Calculated properties

AM05 run on monoclinic YAgSSe [P2_1], P = 8 GPa finished: electron effective mass m* = 0.55 m₀
r2SCAN+D3(BJ) run on SiP2O6F2 [P-3] finished: electron effective mass m* = 0.54 m₀
DFT (PBEsol) run on orthorhombic NaIn2Cl3 [Immm] finished: electron effective mass m* = 0.41 m₀
rev-vdW-DF2 run on cubic silicon(IV) bromide (SiBr4) [I-43m], P = 1 GPa (remark: doubtful: two programs disagree under rev-vdW-DF2) finished: electron effective mass m* = 1.11 m₀
DFT-LDA run on tetragonal Na2SiMoN4 [I-4], same cell size and shape as Na2GeMoN4 finished: electron effective mass m* = 1.82 m₀
r2SCAN-L run on monoclinic C10H4Br4N2 [Cc], P = 6 GPa finished: electron effective mass m* = 2.24 m₀
r2SCAN meta-GGA run on tetragonal CsCaBi [P4/nmm], P = 3 GPa (remark: doubtful: two programs disagree under PBEsol) finished: electron effective mass m* = 0.28 m₀
vdW-DF-cx run on rhombohedral Cs2Rb2KCuSb2 [R-3m] finished: electron effective mass m* = 0.18 m₀
PBEsol+D3(BJ)-ATM run on CaOF [C2/m], +3.6% biaxial strain in the (001) plane, other dimensions held finished: electron effective mass m* = 1.21 m₀
HSE06 hybrid DFT run on rhombohedral KAl2TaO6 [R-3] finished: electron effective mass m* = 1.25 m₀
LMBJ run on rhombohedral CaLi4P2 [R-3m] finished: electron effective mass m* = 0.52 m₀
r2SCAN meta-GGA run on orthorhombic MgCu2SiS4 [Pmn2_1], -1% (001) biaxial strain finished: electron effective mass m* = 0.27 m₀